Calculated properties

With unimolecular rate theory on PBE0-D3(BJ), we obtain for gaseous Cl2 (10 Pa in 100 Pa of N2) (remark: the same calculation in ωB97M-V missed its lab check on main-group rates) a log10 of an upper bound on the total one-step unimolecular decomposition rate in s⁻¹ (100 °C) of -26.7, a log10 of an upper bound on the total one-step unimolecular decomposition rate in s⁻¹ (200 °C) of -19.7, a log10 of an upper bound on the total one-step unimolecular decomposition rate in s⁻¹ (300 °C) of -15.1 and a log10 of an upper bound on the total one-step unimolecular decomposition rate in s⁻¹ (400 °C) of -11.8. Calculations on Co substituting for Al at the (112)[1-10] symmetric tilt grain boundary in θ-CuAl2 (one solute atom per 0.83 nm²) with RPBE (remark: not checked against measurements; a lower, rearranged form isn't counted; the fracture surfaces are metastable) yield a Rice-Wang change in the work of separation per solute atom (negative if embrittling) (solute at its most stable site on either fracture surface) of -0.03 eV. With HSE06 on r²SCAN geometries, we obtain for an O atom (bonded to 2 In and 1 Ga; 3.98 Å from the defect) at interstitial H (charge -1; as H on metal; nearest metals Ga at 1.6 Å, Ga at 2.5 Å, Ga at 2.5 Å, In at 2.9 Å and Ga at 3.2 Å) in amorphous ternary oxide containing indium and gallium in a mole ratio of 1 to 1 (remark: such values missed their lab check; a learned potential made the glass; usually not the lowest form at this charge) a quadrupole coupling C_Q of ¹⁷O of 6.25 MHz. Calculations on the complex formed by a substitutional carbon impurity at the silicon site and a substitutional carbon impurity at the oxygen site in α-quartz SiO2 (charge -1, spin 1/2, about C1 symmetry, nucleus: C with 1 C at 1.50 Å and 2 Si at 1.85 to 2.08 Å, part of the defect and with the most spin) with r²SCAN on HSE06 geometries (remark: this charge is never the stable one) yield a net spin on the atom (in its Voronoi cell) of 0.819 electrons. Calculations on a Ga atom (bonded to 5 O at 1.90 to 1.99 Å) (the lower in coupling of 2 such) in amorphous ternary oxide containing gallium and zinc in a mole ratio of 5 to 1 (defect-free, quenched sample 2) with DFT (r2SCAN) (remark: such values missed their lab check; a learned potential made the glass) yield a quadrupole coupling C_Q of ⁷¹Ga of -14.2 MHz and a field-gradient asymmetry η of 0.85. Calculations on an O atom (neighbours Ga at 1.83 Å (which has 4 O), Ga at 1.85 Å (4 O), In at 2.23 Å (6 O); 2.88 Å from the defect) at an O vacancy holding one H (charge +1; as H on metal; the missing O was bonded to 1 In, 1 Ga and 1 Zn; nearest metals In at 1.8 Å, Zn at 2.5 Å, Ga at 2.6 Å, In at 3.2 Å and Zn at 3.4 Å) in amorphous multicomponent oxide with In, Ga and Zn cations in a mole ratio of 1:1:4 with DFT (r2SCAN) (remark: not checked against measurements; a learned potential made the glass; without the cell's charged background, about 0.2 eV higher per unit of positive charge; with the core hole its sign may differ) yield an initial-state O 1s binding-energy shift (relative to its element's mean in the defect-free film) of 0.56 eV and an initial-state O 1s binding-energy shift (relative to the same atom without the defect) of 0.30 eV. Calculations on a Ga atom (bonded to 4 O; to 5 O without the defect; 2.50 Å from the defect) at an O vacancy (charge +2; the missing O was bonded to 2 In, 1 Ga and 1 Zn; nearest metals Zn at 2.0 Å, In at 2.3 Å, In at 2.4 Å, Ga at 2.5 Å and Ga at 2.7 Å) in amorphous In-Ga-Zn oxide (In:Ga:Zn = 4:2:3) with DFT (r2SCAN) (remark: not checked against measurements; a learned potential made the glass; without the cell's charged background, about 0.2 eV higher per unit of positive charge; with the core hole its sign may differ) yield an initial-state Ga 1s binding-energy shift (relative to its element's mean in the defect-free film) of 0.41 eV and an initial-state Ga 1s binding-energy shift (relative to the same atom without the defect) of 0.09 eV. With B2GP-PLYP-D3(BJ)//ωB97X-D3(BJ), we obtain for the appearance of F⁺ from gaseous AsF2Br under electron impact (co-products: AsFBr + 2 e⁻) (remark: not checked against measurements) a thermochemical threshold energy at 0 K of 22.01 eV.